Simulation summary

crystal & case & theory & remark & gain of s electrons in the atom's sphere (relative to the same atom without the defect) \\
\hline
amorphous Ga2O3 & Ga atom (with a share of the trapped electrons; neighbours O at 1.89, 1.96, 1.97 and 2.17 Å; nearest metal Ga at 2.78 Å; 1.66 Å from the defect) at an O vacancy (charge 0; the missing O was bonded to 3 Ga; nearest metals Ga at 1.4 Å, Ga at 1.7 Å, Ga at 2.5 Å, Ga at 3.3 Å and Ga at 3.4 Å) & DFT-r2SCAN & a learned potential made the glass & 0.05 \\